Computed values

## β-niobium oxynitride, S incorporated on the N sublattice, equilibrated with the crystal's decomposition phases
r²SCAN with HSE06 band edges results
remark: further charges may be stable
energy of defect formation with the Fermi level at the gap centre: 2.02 eV

## MnP$_2$O$_8$ (C2/c, #15)
r²SCAN+U results
rms displacement u$_{rms}$ of O along [100] at T = 298 K: 0.090 Å
r.m.s. amplitude of vibration of oxygen parallel to the b axis at 298 K: 0.097 Å
u$_{rms}$ of O along c at 298 K: 0.094 Å

## 6H-barium titanate, Nb incorporated on the Ti sublattice, 2a site (0, 0, 0), most favorable growth conditions for the defect
r²SCAN with HSE06 band edges results
remark: further charges may be stable; The perfect crystal gains by a distortion that a defect or a carrier set off in another calculation, so it is probably unstable at 0 K, and these numbers are for the undistorted form
energy of defect formation with the Fermi level at the gap centre: -1.32 eV

## WMo2Se2S4 (P3m1)
r²SCAN + SOC results
remark: The undoped crystal's own electrons and holes change the coefficient by 10 μV/K or more up to 10¹⁹ per cm³ at 900 K, and the second set's often at heavier doping and lower temperature too. Those values hang on the gap, and on giving electrons and holes the same relaxation time. r2SCAN usually makes a gap too narrow. HSE06 gives these bands a gap of 1.08 eV
intrinsic Seebeck coefficient along the c axis at 600 K: 787 μV K⁻¹
intrinsic Seebeck coefficient along the c axis at 900 K: 472 μV K⁻¹

## AuIrSe$_4$ (P2/m, #10)
r2SCAN meta-GGA results
V$_{zz}$(Au): 24.6 ×10²¹ V/m²
asymmetry parameter η of the Au EFG tensor: 0.34
Au NQCC (absolute value): 326 MHz
frequency of the uppermost Au NQR line: 166 MHz
V$_{zz}$(Ir): 7.11 ×10²¹ V/m²
asymmetry parameter η of the Ir EFG tensor: 0.28

## tetragonal zinc germanium phosphide (101) on top of tetragonal copper gallium diselenide (101), lattice match 2
r²SCAN+rVV10 results
remark: this method missed its lab check
hole barrier from ZnGeP$_2$ into CuGaSe$_2$: -0.11 eV

## Pn-3m Cu2O(110) on I-42m Cu2CdSnTe4(001)
r²SCAN+rVV10 results
W$_{sep}$: 0.95 J/m^2
interface dipole: 0.30 eV

## Pt5TlSi (P4/mmm)
r2SCAN meta-GGA results
hyperbolic spectral bandwidth Δ(ħω): 0.00 eV

## Sr$_5$Pt$_2$Au$_2$ (Cmce, #64), Au-197 Mossbauer data
r2SCAN meta-GGA results
quadrupole splitting ΔE$_Q$ of Au: -0.22 mm/s
V$_{zz}$(Au): -2.08 ×10²¹ V/m²
asymmetry parameter η of the Au EFG tensor: 0.07

## calcium acid pyrophosphate (CaH$_2$P$_2$O$_7$) (C2/c, #15), for T = 300 K
r2SCAN meta-GGA results
phonon thermal conductivity along the a axis: 4.5 W/m-K
lattice thermal conductivity κ$_l$ in the b direction: 3.4 W/m-K
c-axis lattice thermal conductivity: 3.5 W/m-K

## HfIr (P2$_1$/m, #11)
r2SCAN meta-GGA results
V$_{zz}$(Hf): 9.33 ×10²¹ V/m²
Hf NQCC (absolute value): 760 MHz
frequency of the uppermost Hf NQR line: 154 MHz
V$_{zz}$(Ir): 7.29 ×10²¹ V/m²
asymmetry parameter η of the Ir EFG tensor: 0.64

## barium superoxide (Ba(O$_2$)$_2$) (C2/c, #15)
HSE06 hybrid DFT results
calculated minimum vertical gap between the valence and conduction bands: 0.61 eV

## Na$_8$Ga$_2$O$_7$ (P2$_1$/c, #14), Co incorporated on the Ga sublattice, 4e (0.19, 0.72, 0.15), under optimal growth conditions for forming this defect
r²SCAN with HSE06 band edges results
energy of defect formation with the Fermi level at the gap centre: 0.09 eV

## melt-quenched amorphous SiN$_{1.333}$, Cd incorporated on the Si site, site average
HSE06 hybrid DFT results
remark: this method failed its lab check in oxides; a learned potential made the glass
(-1/-2) double acceptor level above the valence band: 1.11 eV
(-1/-2) double acceptor level below the conduction band: 3.10 eV

## La2IrPd3Ga4 (P-4m2), 193Ir Mössbauer spectrum
r2SCAN meta-GGA results
quadrupole splitting ΔE$_Q$ of Ir: 0.80 mm/s
V$_{zz}$(Ir): 5.17 ×10²¹ V/m²
asymmetry parameter η of the Ir EFG tensor: 0.00

## NdP3O9 (C2221)
r2SCAN meta-GGA results
rms displacement u$_{rms}$ of O along [100] at T = 298 K: 0.125 Å
r.m.s. amplitude of vibration of oxygen parallel to the b axis at 298 K: 0.121 Å
u$_{rms}$ of O along c at 298 K: 0.126 Å

## Cd(0001) on Pb-ended PbTiO3(100) (tetragonal perovskite structure)
r²SCAN+rVV10 results
separation between the metal and substrate slabs: 2.98 Å

## oxammite ((NH$_4$)$_2$C$_2$O$_4$·H$_2$O)
r²SCAN+rVV10 results
rms displacement u$_{rms}$ of O along [100] at T = 298 K: 0.123 Å
r.m.s. amplitude of vibration of oxygen parallel to the b axis at 298 K: 0.137 Å
u$_{rms}$ of O along c at 298 K: 0.190 Å
rms displacement u$_{rms}$ of N along [100] at T = 298 K: 0.138 Å
r.m.s. amplitude of vibration of nitrogen parallel to the b axis at 298 K: 0.132 Å
u$_{rms}$ of N along c at 298 K: 0.143 Å

## CaTcCl6 (C2/m)
r²SCAN + SOC results
magnetocrystalline anisotropy constant: 0.0098 MJ/m³
MAE: 0.014 meV per magnetic atom

## La$_2$Pd$_{15}$Au$_2$ (R$\bar{3}$m, #166), Au-197 Mossbauer data
r2SCAN meta-GGA results
quadrupole splitting ΔE$_Q$ of Au: 1.10 mm/s
V$_{zz}$(Au): 10.4 ×10²¹ V/m²
asymmetry parameter η of the Au EFG tensor: 0.00

## RbNaOsO$_4$ (I$\bar{4}$, #82)
r2SCAN meta-GGA results
V$_{zz}$(Os): 24.4 ×10²¹ V/m²
asymmetry parameter η of the Os EFG tensor: 0.00
Os NQCC (absolute value): 508 MHz
frequency of the uppermost Os NQR line: 254 MHz

## bismuth scandate (BiScO$_3$) (C2/c, #15), valence-band holes
r²SCAN + SOC results
highest power factor normalised by the relaxation time at 300 K: 15 ×10¹⁰ W/(m K² s)
highest power factor normalised by the relaxation time at 600 K: 25 ×10¹⁰ W/(m K² s)
highest power factor normalised by the relaxation time at 900 K: 28 ×10¹⁰ W/(m K² s)

## Na$_4$CdU$_3$N$_8$ (R$\bar{3}$m, #166), Cd on the Na site, 3a site (0, 0, 0), in equilibrium with the host's decomposition products
r²SCAN with HSE06 band edges results
remark: further charges may be stable
defect formation energy at the valence band maximum (q = +1): -0.35 eV

## CuN3 (I41/a), on the r2SCAN structure
G0W0@HSE06 results
calculated minimum vertical gap between the valence and conduction bands: 3.41 eV
measured: band gap = 4.17 eV